First-principles data

According to TASK, interstitial-type O defect near the boundary of non-crystalline HfO₂ on non-crystalline SiO₂ (d = 1.0 Å from interface 2 (a-HfO₂ side), Hf_2O_1 neighbour shell at q = +2, Hf_2Si_1 at q = -2) (remark: one site in one model; a metastable level in HSE06; the defect moves or rebonds away from this site; not converged with the cell's size; the same calculation in HSE06 missed its lab check) has an E(-1/-2) − EV, with EV of amorphous HfO₂ of 1.18 eV.
According to HISS, an O vacancy with added H near the interface of amorphous HfO2 on amorphous Al2O3 (0.1 Å into the amorphous Al2O3 from interface 1) (remark: one site in one model; a metastable level in HSE06; the passivant doesn't stay bonded at the defect; a nearby site is lower; a lower state of another sort isn't counted; includes a wider rearrangement of the stack; the same calculation in HSE06 missed its lab check) has an E(+2/+1) − EV, with EV of amorphous HfO₂ of 2.43 eV.